Calculations on the elementary step CHC(CF3)O* + * → CC(CF3)O* + H* on Ru(0001) with optB88-vdW//rev-vdW-DF2 (remark: not checked against measurements) yield a reaction energy with each species adsorbed separately of -0.11 eV.